{"formula": "Zr4InSn", "sg": "P4/mcc", "xc": "r2SCAN", "formation energy [eV/atom]": -0.37}
{"formula": "Cu4FeS4", "sg": "#121", "xc": "r2SCAN", "formation energy [eV/atom]": -0.39}